compound	symmetry	case	functional	remark	result
Co$_{3}$Ni$_{5}$	P2/m	-	DFT-r2SCAN	-	shear modulus 102 GPa; Young's modulus 265 GPa
Ru$_{2}$Si/BAs(110) contact	-	-	r2SCAN with HSE06 band edges	this method failed a lab check: a barrier's change between two contacts on one III–V crystal; this method failed a lab check: a barrier's change between two nitrides or other such compounds on Si or Ge	electron barrier 1.55 eV; hole barrier 0.207 eV
Y3CoNi2Al3	P-62m	(11-21) surface, no spin	DFT-r2SCAN	-	surface energy 1.40 J/m2
cubic SrCl$_{2}$(111) on orthorhombic PdSe$_{2}$(001)	-	-	r2SCAN+rVV10	-	work of separation 0.256 J/m²; shortest distance across 3.24 Å; interface dipole 0.0730 eV